Within SevenNet-0+D3(BJ) (machine-learned potential), MgAl2S4 (Fd-3m) is found to have a lowest Γ-point phonon frequency excluding acoustic modes (imaginary reported as negative) of 119.2 cm-1.

rock-salt GeC (Fm-3m) (+1.5% biaxial strain in the (001) plane) was studied in r2SCAN (remark: doubtful), where its lowest Γ-point phonon frequency excluding acoustic modes (imaginary reported as negative) equals -143.9 cm-1.

Within vdW-DF2, Mg2Cd (Fm-3m) is found to have a lowest Γ-point phonon frequency excluding acoustic modes (imaginary reported as negative) of 166.4 cm-1.

Mg5HgSTe5 (Cm) was studied in PET-OMat-S (machine-learned potential), where its lowest Γ-point phonon frequency excluding acoustic modes (imaginary reported as negative) equals 24.13 cm-1.

Within PBEsol, CsCl-type TiRu (-0.8% isotropic strain within the (110) plane) is found to have a lowest Γ-point phonon frequency excluding acoustic modes (imaginary reported as negative) of 229.8 cm-1.

Within PET-OMAD-S (machine-learned potential), Ge7Si (Amm2) (+6.75% shear, axes [001] and [100]) is found to have a lowest Γ-point phonon frequency excluding acoustic modes (imaginary reported as negative) of 54.89 cm-1.

Li2O (Pn-3m) was studied in PET-MAD-S 1.6 (machine-learned potential), where its lowest Γ-point phonon frequency excluding acoustic modes (imaginary reported as negative) equals -117.8 cm-1.

BaCdF4 (P4/mmm) was studied in PET-MAD-S 1.6 (machine-learned potential), where its lowest Γ-point phonon frequency excluding acoustic modes (imaginary reported as negative) equals 88.42 cm-1.

Within CHGNet 0.3.0 (machine-learned potential), CdLaScO4 (I4mm) is found to have a lowest Γ-point phonon frequency excluding acoustic modes (imaginary reported as negative) of -197.7 cm-1.

Ni2PAs (C2/m) was studied in MACE-MPA-0 (machine-learned potential), where its lowest Γ-point phonon frequency excluding acoustic modes (imaginary reported as negative) equals 65.42 cm-1.

Within Stillinger-Weber (force field), CdHgSe2 (P-4m2) (on the lattice of CdHgS2) is found to have a lowest Γ-point phonon frequency excluding acoustic modes (imaginary reported as negative) of 84.17 cm-1.

Within PBE, cubic perovskite CsCaBr3 (Pm-3m) is found to have a lowest Γ-point phonon frequency excluding acoustic modes (imaginary reported as negative) of 30.78 cm-1.

MgZnO2 (R3m) (+0.5% isotropic strain within the (0001) plane) was studied in PBE, where its lowest Γ-point phonon frequency excluding acoustic modes (imaginary reported as negative) equals 119.9 cm-1 and its average high-frequency dielectric constant equals 3.845.

CaSrSn2O6 (Fm-3m) was studied in rigid-ion Morse (force field), where its lowest Γ-point phonon frequency excluding acoustic modes (imaginary reported as negative) equals -165.3 cm-1.

Within Vashishta (force field), wurtzite InP (P63mc) (-1.6% [1-100] uniaxial strain) is found to have a lowest Γ-point phonon frequency excluding acoustic modes (imaginary reported as negative) of 75.45 cm-1.

Within PBE+D3(BJ), InGaO3 (R-3) is found to have a lowest Γ-point phonon frequency excluding acoustic modes (imaginary reported as negative) of 129.0 cm-1.

Within PBEsol, HfTaB2 (P4/mmm) (fixed HfTaC2 cell) is found to have a lowest Γ-point phonon frequency excluding acoustic modes (imaginary reported as negative) of 152.1 cm-1.

Within PBEsol, Al8P3As5 (Pm) (-3.6% uniaxial deformation along [001], cell otherwise fixed) is found to have a lowest Γ-point phonon frequency excluding acoustic modes (imaginary reported as negative) of 57.20 cm-1.

CoAl3 (Pm-3m) (+1.5% [111] uniaxial strain) was studied in CHGNet 0.3.0 (machine-learned potential), where its lowest Γ-point phonon frequency excluding acoustic modes (imaginary reported as negative) equals -81.79 cm-1.

Within rev-vdW-DF2, an isolated sheet of W2SeTe3 is found to have a lowest Γ-point phonon frequency excluding acoustic modes (imaginary reported as negative) of 73.33 cm-1.

HfSiC2 (P63mc) was studied in SevenNet-l3i5 (machine-learned potential), where its lowest Γ-point phonon frequency excluding acoustic modes (imaginary reported as negative) equals 45.81 cm-1.

NbV (Cmmm) (+2.4% biaxial strain parallel to (010), zero out-of-plane strain) was studied in MACE-MPA-0 (machine-learned potential), where its lowest Γ-point phonon frequency excluding acoustic modes (imaginary reported as negative) equals 127.8 cm-1.

CdZnSeTe (P3m1) was studied in PBEsol, where its lowest Γ-point phonon frequency excluding acoustic modes (imaginary reported as negative) equals 38.33 cm-1.

Within r2SCAN, InGaPAs (Pmm2) is found to have a lowest Γ-point phonon frequency excluding acoustic modes (imaginary reported as negative) of 70.01 cm-1.

Within PET-OMat-S (machine-learned potential), LaBiAl2O6 (R32) is found to have a lowest Γ-point phonon frequency excluding acoustic modes (imaginary reported as negative) of -95.47 cm-1.

Within rigid-ion Morse (force field), TiSn3O8 (Immm) (-4.5% uniaxial deformation along [100], cell otherwise fixed) is found to have a lowest Γ-point phonon frequency excluding acoustic modes (imaginary reported as negative) of 135.5 cm-1.

Within PBE, InGaAlP3 (P3m1) (+4.5% shear, axes [0001] and [11-20]) is found to have a lowest Γ-point phonon frequency excluding acoustic modes (imaginary reported as negative) of 58.79 cm-1.

RbLi4La (P6/mmm) (-3% uniaxial strain along [0001]) was studied in PBEsol (remark: doubtful), where its lowest Γ-point phonon frequency excluding acoustic modes (imaginary reported as negative) equals 42.53 cm-1.

SnGeSi14 (P-42m) was studied in GFN1-xTB (tight binding), where its lowest Γ-point phonon frequency excluding acoustic modes (imaginary reported as negative) equals 68.22 cm-1.

MoNi2Sn (Fm-3m) was studied in MACE-MPA-0 (machine-learned potential), where its lowest Γ-point phonon frequency excluding acoustic modes (imaginary reported as negative) equals 114.2 cm-1.

Within PBE, CuAu-ordered InGaP2 (P-4m2) is found to have a lowest Γ-point phonon frequency excluding acoustic modes (imaginary reported as negative) of 80.00 cm-1.

LiAuF6 (R-3) (+1.6% biaxial strain in the (0001) plane) was studied in r2SCAN, where its lowest Γ-point phonon frequency excluding acoustic modes (imaginary reported as negative) equals 120.4 cm-1.